Task: estimate the r²SCAN+U result for CaFe3Ti4O12 (Im-3) (gap: HSE06, wavelength: 589, thickness: 500).
Answer: calculated Kane energy parameter of the lowest vertical band-to-band transition 0.00 eV

Q: What does r2SCAN give for wurtzite-stannite copper cadmium germanium sulfide (Pmn21) (gap: HSE06, wavelength: 589, thickness: 500)?
A: The calculated Kane energy parameter of the lowest vertical band-to-band transition is 0.94 eV.

Q: What does r²SCAN+U give for Cu2 Ni1 O5 Si1 (C2/m) (gap: HSE06, wavelength: 589, thickness: 500)?
A: The calculated Kane energy parameter of the lowest vertical band-to-band transition is 0.02 eV.

Task: estimate the r2SCAN result for Al2 Mo1 O6 (P42/mnm) (gap: HSE06, wavelength: 589, thickness: 500).
Answer: calculated Kane energy parameter of the lowest vertical band-to-band transition 0.00 eV

Q: What does r2SCAN give for rock-salt strontium monoxide (gap: HSE06, wavelength: 589, thickness: 500)?
A: The calculated Kane energy parameter of the lowest vertical band-to-band transition is 2.12 eV.

Q: What does r2SCAN give for Ag3AsSe4 (Pmn21) (gap: HSE06, wavelength: 589, thickness: 500)?
A: The calculated Kane energy parameter of the lowest vertical band-to-band transition is 1.01 eV.

Task: estimate the r²SCAN+U result for spinel cobalt ferrite (gap: HSE06, wavelength: 589, thickness: 500).
Answer: calculated Kane energy parameter of the lowest vertical band-to-band transition 0.11 eV

Task: estimate the r2SCAN result for Hf6 O35 Sr24 Te1 (P1) (gap: HSE06, wavelength: 589, thickness: 500).
Answer: calculated Kane energy parameter of the lowest vertical band-to-band transition 0.01 eV

Q: What does r²SCAN+U give for C16 Co15 O48 Sn1 (R-3) (gap: HSE06, wavelength: 589, thickness: 500)?
A: The calculated Kane energy parameter of the lowest vertical band-to-band transition is 0.04 eV.

Task: estimate the r2SCAN result for Sr3Al2P4 (C2/c) (gap: HSE06, wavelength: 589, thickness: 500).
Answer: calculated Kane energy parameter of the lowest vertical band-to-band transition 0.00 eV